First-principles data

According to r2SCAN+rVV10, FrTlBr2 in R-3m, no. 166 has a field gradient Vzz (Fr) of -11.1 ×10²¹ V/m², a field gradient's asymmetry (Fr) of 0.00, a field gradient Vzz (Tl) of 3.16 ×10²¹ V/m², a field gradient's asymmetry (Tl) of 0.00, a field gradient Vzz (Br) of -0.42 ×10²¹ V/m² and a field gradient's asymmetry (Br) of 0.00.